[r²SCAN] AlIr4Mg3Y16 (R3m): total magnetic moment per atom = 0.08 μB/atom
[r²SCAN] Th6Mn23-type Fe23Y6 (Fm-3m): total magnetic moment per atom = 1.88 μB/atom; vs observed: saturation moment per atom 1.57 μB (Th6Mn23 type, powder, 4.2 K, Faraday magnetometry)
[r2SCAN+U] Cl8KUZn2 (R-3): total magnetic moment per atom = 0.25 μB/atom
[r²SCAN] AuFNi (Cmc2_1): total magnetic moment per atom = 0.00 μB/atom
[r2SCAN+rVV10] C5H7ClN2NiO4 (Pna2_1): total magnetic moment per atom = 0.05 μB/atom
[r²SCAN] Al4Co2Fe (I4/mmm): total magnetic moment per atom = 0.03 μB/atom
[r²SCAN] NiAs-type cobalt(II) selenide: total magnetic moment per atom = 0.70 μB/atom
[r2SCAN+rVV10] K4Pa3Te8Zr (R-3m): total magnetic moment per atom = 0.00 μB/atom
[r2SCAN+U] FeO4VZn (C2/m): total magnetic moment per atom = 0.43 μB/atom
[r2SCAN+rVV10] AmAt3 (R-3): total magnetic moment per atom = 1.50 μB/atom
[r²SCAN] MnNi3Zn2 (P4/mmm): total magnetic moment per atom = 0.86 μB/atom
[r2SCAN+rVV10] EuRbS3Zn (Cmcm): total magnetic moment per atom = 1.00 μB/atom
[r2SCAN+U+rVV10] Cd5MnBr12 (C2/m): total magnetic moment per atom = 0.00 μB/atom
[r²SCAN] Y5Ni (C2/m): total magnetic moment per atom = 0.00 μB/atom
[r2SCAN+U+rVV10] Tl2CuBrCl3 (Cmmm): total magnetic moment per atom = 0.00 μB/atom
[r2SCAN+U] As2Co2O5 (P-1): total magnetic moment per atom = 0.33 μB/atom
[r²SCAN] Cr2FeIr3 (Cmmm): total magnetic moment per atom = 0.00 μB/atom
[r2SCAN+U] Ce2Cl2O7Ta2 (C2/m): total magnetic moment per atom = 0.00 μB/atom
[r2SCAN+rVV10] Cl4F6Rh (P2_1/c): total magnetic moment per atom = 0.00 μB/atom
[r²SCAN] Cr2Na2Se6U (C2/m): total magnetic moment per atom = 0.73 μB/atom
[r2SCAN+rVV10] AgBr6Ra2 (P2_1/c): total magnetic moment per atom = 0.11 μB/atom
[r²SCAN] AlBa5 (P4/mmm): total magnetic moment per atom = 0.00 μB/atom
[r2SCAN+U] AlCr2O6Sc (R3): total magnetic moment per atom = 0.60 μB/atom
[r2SCAN+rVV10] GaTiSe3 (Pnma): total magnetic moment per atom = 0.00 μB/atom